* O-site vacancy in the amorphous phase of InGaZnO4, Fermi level at the conduction band edge, relative to ½O2: HSE06 (relaxed in HSE06) (remark: a learned potential made the glass; not checked against measurements) standard deviation over samples of the formation energy at the most stable site (charge +2) 0.19 eV, standard deviation over samples of the formation energy at the most stable site (charge 0) 0.22 eV